PBE predicts that MnP-type RuP has an E_f of -0.57 eV atom⁻¹.
r2SCAN+U predicts that calcium aluminum vanadium oxide (Ca2AlVO5) [Cm, No. 8] has a calculated density of 3.67 g/cm^3 and an E_hull (compound itself excluded from the hull) of -11 meV per atom.
r2SCAN predicts that cesium lutetium oxide (CsLuO2) [R-3m, No. 166] has a magnetization M of 0.00 μB per atom.
HSE06 gives Li2WO4 [Fmm2] a calculated VBM–CBM gap of 3.68 eV. When Li2WO4 (R-3) is measured, the optical gap is 4.1 eV (direct-transition Tauc fit, Kubelka-Munk Tauc plot).
r2SCAN+U predicts that rubidium protactinium tungsten oxide (Rb2PaWO6) [I4/mmm, No. 139] has a magnetization M of 0.00 μB per atom.
PBEsol, harmonic gives cesium zirconium selenide (CsZr2Se6) [Immm, No. 71] a lowest zone-centre optic phonon wavenumber calculated with PBEsol (negative when imaginary) of 29 cm^-1, a GGA-PBEsol frequency of the top Gamma-point phonon excluding the LO shift of 249 cm^-1, a lowest cell-doubling zone-boundary phonon frequency from PBEsol (imaginary frequencies given as negative) of 12 cm^-1, a most negative phonon frequency (PBEsol, 0 if no imaginary modes) of 0 cm^-1, a PBEsol highest phonon frequency ω_max of 252 cm^-1 and a PBEsol mean phonon frequency ⟨ω⟩ of 140 cm^-1.
r2SCAN predicts that Na2Ca3Si6O16 [P-1] has an E_f of -3.06 eV atom⁻¹. When it is measured, the formation enthalpy is -8363.8 kJ/mol (298 K).
r2SCAN gives uranium iridium silicide (UIr2Si2) [P4/nmm, No. 129] a largest atom-resolved magnetic moment of 2.17 Bohr magnetons, a saturation magnetization of 0.00 T, an abs((N_↑ − N_↓)/(N_↑ + N_↓)) at EF of 0.0 % and an energy gain of the FM state over the most stable alternative spin configuration of -39 meV per magnetic atom. Experiment gives it an ordered moment of 0.1 μB (CaBe2Ge2 type, for U, neutron diffraction).